First-principles data

Task: estimate the LDA on r2SCAN+rVV10 geometries result for a shorted capacitor of tetragonal (P4mm) PbTiO3 (001) between RuO2-ended SrRuO3(001) electrodes (17 cation planes thick, ending in PbO, cubic perovskite SrRuO3 strained to fit the film, abrupt single-domain model, with La in place of all the outermost cations at its top interface, polarized away from the top interface) (remark: not checked against measurements; sensitive to spin; carriers spilled into the film in r2SCAN+rVV10, so barriers and fields reflect a pinned band edge, not the interface; a band edge is near the Fermi level in r2SCAN+rVV10, so carriers may spill into the film in the reference capacitor).
Answer: shift of the top interface's electron barrier from the stoichiometric interface's -0.54 eV

Q: What does TASK on r2SCAN+rVV10 geometries give for a shorted metal-ferroelectric-metal structure of Pca2_1 Hf0.5Zr0.5O2(001) with N-terminated TiN(111) as top and bottom electrodes (8-cation-plane film, ordered alloy, TiN (rock salt) strained in-plane to the film, abrupt interfaces, single domain, P referenced to cubic fluorite, top interface short of 1/2 O per outermost cation, P pointing toward the top interface) (remark: not checked against measurements; an electrode reconstructed; an electrode reconstructed in the reference capacitor)?
A: The shift of the top interface's electron barrier from the stoichiometric interface's is -1.69 eV.